formula, symmetry, system, functional, remark, result
HfO2, P42/nmc, Ni on Hf's site, HSE06, less sure for a partly filled d or f shell; the host's gap may be too narrow; this method missed its lab check, transition level above valence band (+3/-1) 1.63 eV; transition level below conduction band (+3/-1) 4.70 eV; transition level above valence band (-1/-2) 1.85 eV; transition level below conduction band (-1/-2) 4.48 eV; transition level above valence band (-2/-3) 4.86 eV; transition level below conduction band (-2/-3) 1.47 eV
interfacial Sc in the Mo(110)/N-TiN(111) coincidence interface (N-terminated TiN), -, "lowest-energy site, one solute atom per 0.98 nm², 14:13 surface unit cell match, twist angle 0.8°, TiN strain 0.2% and -2.7%", r2SCAN, "an idealized interface, with no sites tried inside the TiN", shortest Sc-N distance from the solute 2.12 Å; shortest Sc-Mo distance from the solute 2.73 Å; Bader charge of the Sc solute 1.58 e; Voronoi volume of the Sc solute 14.0 Å³
diamond-cubic Ge, Fd-3m, "Al on Ge's site next to S on Ge's site, net spin 0 μB at charge +1 and 1 μB at charge 0", DD-r²SCAN, "depends on the cell's size; from an extrapolated curve; such barriers missed their lab check, and real ones can be far lower", classical capture barrier from the configuration-coordinate curves (electron capture at charge +1) 0.45 eV
hafnium carbide (HfC), Fm3̄m, "Al diffusing by the vacancy mechanism, substitutional on the C site, paired with a C vacancy, chemical potentials limited by the elemental phases or spontaneous vacancy formation, competing compounds neglected", RPBE on r²SCAN geometries, the same calculation in r2SCAN missed its lab check; diffusion in real samples may be far faster, activation energy of diffusion with equilibrium vacancies (Hf-rich) 2.63 eV; activation energy of diffusion with equilibrium vacancies (C-rich) 3.75 eV
reaction Ru(EtCp)(dmpd)* → Ru(EtCp)* + dmpd* on Ru(0001) precovered with 7.5 CO per nm², -, "1.59 nm² cell, dmpd: 2,4-dimethylpentadienyl", harmonic transition-state theory on rev-vdW-DF2, "this method missed its lab check on clean surfaces' barriers; the barrier may be too high, as the path starts above the reactants' lowest state; any barrier to entering the layer is left out; DFT didn't follow the whole path; may be too fast, as any rise to the separated fragments isn't counted", "log10 of the reaction probability per collision from the gas (300 °C, if the layer doesn't block it) -4.1"
gaseous TaCl3(OiPr)2, -, name: trichlorodiisopropoxotantalum, binary-encounter-Bethe (BEB) theory on G0W0 levels//ωB97X-D3(BJ), not checked against measurements, peak total electron-impact ionization cross section 35.2 Å²; electron energy at the peak of the ionization cross section 74 eV
amorphous In-Ga-Zn oxide (In:Ga:Zn = 3:1:1), -, "O atom (bonded to 3 In and 1 Ga; 3.29 Å from the defect) at an O vacancy (charge +2; the missing O was bonded to 2 In and 1 Ga; nearest metals Ga at 2.1 Å, In at 2.2 Å, In at 2.3 Å, In at 3.2 Å and Zn at 3.3 Å)", LAK on r²SCAN geometries, such values missed their lab check; a learned potential made the glass; includes a lasting rearrangement of the glass, quadrupole coupling C_Q of ¹⁷O 2.62 MHz
amorphous ternary oxide containing indium and gallium in a mole ratio of 2 to 1, -, "In atom (bonded to 6 O; 3.92 Å from the defect) at interstitial H (charge -1; as H on metal; nearest metals In at 1.8 Å, Ga at 2.5 Å, Ga at 2.8 Å, Ga at 2.9 Å and Ga at 3.0 Å)", LAK on r²SCAN geometries, "such values missed their lab check, which had only other elements; a learned potential made the glass; usually not the lowest form at this charge; includes a lasting rearrangement of the glass", quadrupole coupling C_Q of ¹¹⁵In -183 MHz
purple plague (AuAl₂), Fm3̄m, N at a vacancy of Au near Au on Al's site, r2SCAN, -, distance from the N defect atom to the nearest Au site of the perfect lattice 1.14 Å
amorphous ternary oxide containing gallium and zinc in a mole ratio of 1 to 5, -, "Zn atom (bonded to 4 O at 1.96 to 2.14 Å), quenched, defect-free, sample ID 7", r²SCAN with semicore states, "such values missed their lab check; a learned potential made the glass; the sign means little, as η is near 1", quadrupole coupling C_Q of ⁶⁷Zn 23.0 MHz
"Al(CH₃)₂I* → Al(CH₃)₂* + I* on η2-CuAl(001) (Al/Cu-terminated, axis convention b < c < a)", -, -, RPBE//rev-vdW-DF2, this method puts whole depositions too far uphill, reaction energy (each species adsorbed separately) 0.06 eV
parallel bilayer of CdI2-type ZnBr2 on GaSe sliding from AbbA BcA to AbbA CaB stacking, -, "stacking listed bottom to top, anions in uppercase, layers strained to a common in-plane lattice constant", optB86b-vdW, not checked against measurements; sensitive to the choice of valence shells, interlayer binding energy (in AbbA BcA stacking) 17.54 meV/Å²; sliding barrier (out of AbbA BcA stacking) 13.15 meV per unit cell; sliding barrier per area (out of AbbA BcA stacking) 1.075 meV/Å²; sliding barrier (out of AbbA CaB stacking) 12.01 meV per unit cell; peak interlayer shear stress (out of AbbA BcA stacking) 240 MPa
amorphous SiBCN with 8 at.% H (Si₂₈B₂₄N₅₄C₈H₁₀ model), -, "reaction Si-N + HBr → Si-Br + H-N of one molecule with one Si-N bond, for cleavage of one typical 1.69 Å bond between the attacked Si center with 3 N and 1 C ligands and a leaving N shared by 1 H and 2 Si at 110 and 123 degrees to that bond", r²SCAN+rVV10, this method missed its lab check on reaction energies; the glass is a bond-switching model; other bonds change too; this glass's gap and easiest reactions may be those of defects; the molecule splits at another bond first, "reaction energy (from the free gas and the empty glass, negative if favourable) 3.42 eV"
"In-Ga-Zn oxide (amorphous, 2:1:1 metal atomic ratio)", -, "Ga atom (bonded to 4 O; 3.04 Å from the defect) at an O vacancy (charge +2; the missing O was bonded to 1 In, 2 Ga and 1 Zn; nearest metals Ga at 2.1 Å, Ga at 2.3 Å, In at 2.7 Å, Ga at 3.0 Å and Zn at 3.0 Å)", HSE06 on r²SCAN geometries, such values missed their lab check; a learned potential made the glass; includes a lasting rearrangement of the glass, quadrupole coupling C_Q of ⁷¹Ga 21.7 MHz
CCHCHCHCC on N-precovered Ir(111) (3.9 N/nm²), -, lateral cell area: 1.03 nm², rev-vdW-DF2, -, net Bader charge on the adsorbate -0.53 e; work function change on adsorption -0.96 eV; highest harmonic wavenumber of the adsorbate 3096 cm-1
CH2C(C)O adsorbed on Al/Ru-terminated RuAl(110), -, -, rev-vdW-DF2, -, shortest bond from adsorbate C to surface Ru 1.90 Å; shortest bond from adsorbate C to surface Al 2.25 Å; shortest bond from adsorbate O to surface Al 1.86 Å; longest C-C bond length within the adsorbate 1.45 Å; C-H bond length within the adsorbate 1.09 Å; C-O bond length within the adsorbate 1.35 Å
amorphous ternary oxide containing gallium and zinc in a mole ratio of 1 to 2, -, "Zn atom (bonded to 4 O; 3.23 Å from the defect) at an O vacancy (charge +2; the missing O was bonded to 1 Ga and 2 Zn; nearest metals Zn at 2.0 Å, Ga at 2.0 Å, Zn at 2.2 Å, Ga at 3.2 Å and Zn at 3.2 Å)", HSE06 on r²SCAN geometries, such values missed their lab check; a learned potential made the glass; includes a lasting rearrangement of the glass, quadrupole coupling C_Q of ⁶⁷Zn -9.3 MHz
Si₀.₅Ge₀.₅(100)-2×1:H (one per dimer atom) after H→F exchange at 4.9 per nm², -, "recoil ejection of Ge from the surface, kick along the outward normal to the Ge atom, which has 2 Ge-Si and 1 Ge-Ge bonds to the surface and lies 2.62 Å below the highest atom, 1.22 nm² cell at 0 K", r2SCAN, not checked against measurements, frozen-atom removal energy (to take neutral Ge far away with every atom frozen) 5.70 eV
hydroxylated (0001) surface of hexagonal La₂O₃ with 10.0 OH groups per square nanometer, -, "band of the Hf-O stretch of OH bonded to Hf and two La (mixed with the skeletal bend at La bonded to eight O; one mode per cell) at the reacting site before the step O-HfCl3* + H2O → O-HfCl2(OH)* + HCl (earlier: HfCl4 binds at O-H and loses Cl as HCl), A_cell = 1.2 nm²", rev-vdW-DF2, one of several forms of this termination, mean length of the stretching bonds 2.114 Å
OH-terminated α-cristobalite SiO₂(101) with 4.9 single Si-OH groups per nm², -, "band of the Si-O stretch of OH bonded to Si (mixed with the bend of OH bonded to Si; motion of the slab's own bonds; 8 modes per cell) at the reacting site before the step O-H* + HfI4 → O-HfI3* + HI, A_cell = 1.6 nm²", r²SCAN+rVV10, not checked against measurements, "infrared intensity (per cell, field normal to the surface) 620 km/mol"
"In-Ga-Zn oxide (amorphous, 10:1:1 metal atomic ratio)", -, "O atom (bonded to 3 In and 1 Ga; 3.79 Å from the defect) at two interstitial H from a split H2 (charge 0; as one H on metal and a hydroxyl; the metals nearest to either H are In at 1.9 Å, In at 2.0 Å, In at 2.5 Å, In at 2.6 Å and In at 2.7 Å)", r2SCAN, such values missed their lab check; a learned potential made the glass, quadrupole coupling C_Q of ¹⁷O 2.92 MHz; field-gradient asymmetry η 0.18
"In-Ga-Zn oxide (amorphous, 5:1:6 metal atomic ratio)", -, "In atom (neighbours O at 2.18, 2.19, 2.20, 2.25 and 2.28 Å; H at 2.06 Å; nearest metal Zn at 2.90 Å; 2.06 Å from the defect) at an O vacancy holding one H (charge 0; as H on metal; the missing O was bonded to 2 In and 2 Zn; nearest metals Zn at 1.9 Å, In at 2.0 Å, In at 2.0 Å, Zn at 2.3 Å and Zn at 3.1 Å)", LAK on r²SCAN geometries, a learned potential made the glass; it may ionize in a larger cell; this form is never the stable one in HSE06, net s spin on the atom (in its PAW sphere) 0.006 electrons; net p spin on the atom (in its PAW sphere) 0.008 electrons; net d spin on the atom (in its PAW sphere) 0.003 electrons
diamond cubic silicon, Fd3̄m, "Se_{Si}–Se_{Si} center, charge +1, spin 1/2, about D3d symmetry, nucleus: Si with 4 Si at 2.35 to 2.36 Å, 4.45 Å from the atom with the most spin, mean of 6 alike", HSE06, "probably depends on the cell's size; sensitive to the k-mesh; rough, as it's sensitive to the k-mesh; the isotropic part lacks core polarization", principal ²⁹Si hyperfine value (smallest in size) -9.23 MHz; principal ²⁹Si hyperfine value (middle in size) -9.37 MHz; principal ²⁹Si hyperfine value (largest in size) -9.39 MHz
clean TiN(100) surface, -, "C atom (in C6H14N; bonded to 3 H and C; one of 4 alike) of the adsorbed product of the step SiH3(NiPr2) → SiH3* + NiPr2*, surface coverage 0.86 nm⁻²", r²SCAN ΔSCF on r²SCAN+rVV10 geometries, not checked against measurements; the product may have lower forms, "initial-state part of the C 1s shift (relative to C bonded to 3 H and C in gaseous SiH3(NiPr2), after adding the adsorbate-free surface's work function) -0.46 eV"